Computed values

Calculations on an In atom (bonded to 6 O; to 5 O without the defect; 2.52 Å from the defect) at interstitial H (charge +1; as a hydroxyl; nearest metals Ga at 2.5 Å, In at 2.5 Å, Ga at 2.7 Å, In at 2.7 Å and Ga at 3.0 Å) in amorphous InGaO_x (In/Ga = 3/1) with HSE06 on r2SCAN geometries (remark: such values missed their lab check, which had only other elements; a learned potential made the glass; includes a lasting rearrangement of the glass) yield a quadrupole coupling C_Q of ¹¹⁵In of 322 MHz.
With r²SCAN, we obtain for an In atom (bonded to 6 O; 2.93 Å from the defect) at interstitial H (charge -1; as a hydroxyl; nearest metals In at 2.4 Å, Zn at 2.5 Å, In at 2.7 Å, In at 2.9 Å and In at 2.9 Å) in amorphous InZnO_x (In/Zn = 5/1) (remark: such values missed their lab check, which had only other elements; a learned potential made the glass; it may ionize in a larger cell; metals trap two of the electrons, and in HSE06 such forms are almost never as stable as charge +1) a quadrupole coupling C_Q of ¹¹⁵In of 357 MHz and a field-gradient asymmetry η of 0.89.
With LAK on r2SCAN geometries, we obtain for an In atom (bonded to 5 O; 3.50 Å from the defect) at interstitial H (charge +1; as a hydroxyl; nearest metals Zn at 2.3 Å, In at 2.4 Å, In at 2.6 Å, In at 2.7 Å and In at 3.5 Å) in amorphous oxide with a metal composition of In:Ga:Zn = 3:2:1 (remark: such values missed their lab check, which had only other elements; a learned potential made the glass) a quadrupole coupling C_Q of ¹¹⁵In of -202 MHz.
Calculations on an In atom (neighbours O at 2.08, 2.08, 2.09 and 2.15 Å; nearest metal Zn at 3.27 Å; 1.75 Å from the defect) at an O vacancy (charge +2; the missing O was bonded to 4 In; nearest metals In at 1.7 Å, In at 2.5 Å, In at 2.7 Å, In at 2.7 Å and Zn at 3.5 Å) in amorphous InZnO_x (In/Zn = 1/1) with HSE06 on r2SCAN geometries (remark: such values missed their lab check, which had only other elements; a learned potential made the glass; the structure isn't a minimum in HSE06) yield a quadrupole coupling C_Q of ¹¹⁵In of 219 MHz and a field-gradient asymmetry η of 0.56.
With LAK on r2SCAN geometries, we obtain for an In atom (bonded to 6 O at 2.15 to 2.49 Å) in glassy In<sub>2</sub>O<sub>3</sub> (melt-quench model no. 6, without defects) (remark: such values missed their lab check, which had only other elements; a learned potential made the glass) a quadrupole coupling C_Q of ¹¹⁵In of 166 MHz.
With r2SCAN with semicore states, we obtain for an In atom (bonded to 6 O at 2.08 to 2.46 Å) in amorphous oxide with a metal composition of In:Ga:Zn = 10:1:1 (melt-quench model no. 7, without defects) (remark: such values missed their lab check, which had only other elements; a learned potential made the glass) a quadrupole coupling C_Q of ¹¹⁵In of -248 MHz.
With HSE06 on r2SCAN geometries, we obtain for an In atom (bonded to 6 O; 3.90 Å from the defect) at an O vacancy holding one H (charge -1; as H on metal; the missing O was bonded to 1 In and 2 Ga; nearest metals Ga at 1.6 Å, In at 1.7 Å, Ga at 2.1 Å, In at 3.5 Å and In at 3.6 Å) in amorphous In-Ga-Zn oxide (In:Ga:Zn = 4:1:1) (remark: such values missed their lab check, which had only other elements; a learned potential made the glass; it may ionize in a larger cell; metals trap two of the electrons, and in HSE06 such forms are almost never as stable as charge +1) a quadrupole coupling C_Q of ¹¹⁵In of -225 MHz.
Calculations on an In atom (bonded to 5 O; 3.73 Å from the defect) at an O vacancy (charge +2; the missing O was bonded to 4 In; nearest metals In at 2.2 Å, In at 2.5 Å, In at 2.6 Å, In at 2.7 Å and In at 3.1 Å) in amorphous In-Ga-Zn oxide (In:Ga:Zn = 3:1:1) with LAK on r2SCAN geometries (remark: such values missed their lab check, which had only other elements; a learned potential made the glass) yield a quadrupole coupling C_Q of ¹¹⁵In of -222 MHz.
With HSE06 on r2SCAN geometries, we obtain for an In atom (bonded to 6 O; 3.60 Å from the defect) at an O vacancy (charge +2; the missing O was bonded to 2 In and 1 Ga; nearest metals In at 2.3 Å, In at 2.4 Å, Ga at 3.3 Å, In at 3.4 Å and In at 3.6 Å) in amorphous InGaO_x (In/Ga = 1/1) (remark: such values missed their lab check, which had only other elements; a learned potential made the glass) a quadrupole coupling C_Q of ¹¹⁵In of 184 MHz.
Calculations on an In atom (bonded to 6 O; 3.53 Å from the defect) at an O vacancy (charge 0; the missing O was bonded to 1 In, 1 Ga and 1 Zn; nearest metals In at 1.3 Å, Ga at 1.7 Å, Zn at 3.2 Å, In at 3.4 Å and Zn at 3.5 Å) in amorphous oxide with a metal composition of In:Ga:Zn = 1:2:1 with LAK on r2SCAN geometries (remark: such values missed their lab check, which had only other elements; a learned potential made the glass; includes a lasting rearrangement of the glass) yield a quadrupole coupling C_Q of ¹¹⁵In of 223 MHz.
With HSE06 on r2SCAN geometries, we obtain for an In atom (bonded to 5 O; 3.95 Å from the defect) at interstitial H (charge -1; as a hydroxyl; nearest metals Ga at 2.3 Å, Ga at 2.4 Å, In at 2.6 Å, In at 2.8 Å and Ga at 3.0 Å) in amorphous In-Ga oxide (In:Ga = 2:1) (remark: such values missed their lab check, which had only other elements; a learned potential made the glass; it may ionize in a larger cell; metals trap two of the electrons, and in HSE06 such forms are almost never as stable as charge +1; includes a lasting rearrangement of the glass; the sign means little, as η is near 1) a quadrupole coupling C_Q of ¹¹⁵In of -368 MHz.
With LAK on r2SCAN geometries, we obtain for an In atom (bonded to 5 O at 2.10 to 2.19 Å) in amorphous InZnO_x (In/Zn = 2/1) (melt-quench model no. 3, without defects) (remark: such values missed their lab check, which had only other elements; a learned potential made the glass) a quadrupole coupling C_Q of ¹¹⁵In of -197 MHz.
Calculations on an In atom (bonded to 6 O at 2.07 to 2.42 Å) in amorphous oxide with a metal composition of In:Ga:Zn = 2:1:3 (melt-quench model no. 7, without defects) with r2SCAN with semicore states (remark: such values missed their lab check, which had only other elements; a learned potential made the glass; the sign means little, as η is near 1) yield a quadrupole coupling C_Q of ¹¹⁵In of 235 MHz.
Calculations on an In atom (bonded to 6 O; 3.89 Å from the defect) at an O vacancy holding one H (charge -1; as H on metal; the missing O was bonded to 2 In and 1 Ga; nearest metals In at 1.6 Å, Ga at 1.8 Å, In at 2.5 Å, Ga at 3.1 Å and Ga at 3.3 Å) in amorphous In-Ga oxide (In:Ga = 1:2) with HSE06 on r2SCAN geometries (remark: such values missed their lab check, which had only other elements; a learned potential made the glass; metals trap two of the electrons, and in HSE06 such forms are almost never as stable as charge +1) yield a quadrupole coupling C_Q of ¹¹⁵In of -158 MHz.
With HSE06 on r2SCAN geometries, we obtain for an In atom (bonded to 6 O; 3.33 Å from the defect) at an O vacancy holding one H (charge +1; as H on metal; the missing O was bonded to 1 In, 1 Ga and 2 Zn; nearest metals Zn at 1.9 Å, Zn at 2.0 Å, Ga at 2.1 Å, In at 2.4 Å and In at 3.3 Å) in amorphous oxide with a metal composition of In:Ga:Zn = 2:3:1 (remark: such values missed their lab check, which had only other elements; a learned potential made the glass) a quadrupole coupling C_Q of ¹¹⁵In of 163 MHz.
Calculations on an In atom (bonded to 5 O at 2.04 to 2.29 Å) in amorphous oxide with a metal composition of In:Ga:Zn = 1:4:1 (melt-quench model no. 4, without defects) with LAK on r2SCAN geometries (remark: such values missed their lab check, which had only other elements; a learned potential made the glass) yield a quadrupole coupling C_Q of ¹¹⁵In of -328 MHz.